{"compound": "a-InGaZnO₄ model prepared by cooling at 270 K/ps", "system": "Zn atom (neighbours O at 1.88, 1.88 and 2.00 Å; nearest metal Ga at 3.11 Å; 2.64 Å from the defect) at interstitial H (charge +1; as a hydroxyl; nearest metals Zn at 2.6 Å, In at 2.6 Å, In at 2.7 Å, Ga at 3.4 Å and Ga at 3.4 Å)", "method": "LAK on r2SCAN geometries", "remark": "such values missed their lab check; a learned potential made the glass", "⁶⁷Zn NMR quadrupolar coupling parameter C_Q [MHz]": 44.9, "quadrupolar asymmetry parameter η_Q": 0.69}